formula, space group, system, theory, result
monoclinic VPtTe4, "P2/m, monoclinic", -, DFT (PBEsol), density of states within about 0.2 eV of the Fermi level 0.597 states/eV per atom; spin polarisation near the Fermi level 47.33 %; largest spin moment on one atom 1.564 μB
alpha-GeTe, -, +1% biaxial strain in the (0001) plane, DFT (PBEsol), lowest optical phonon at the zone centre (negative if imaginary) 58.80 cm⁻¹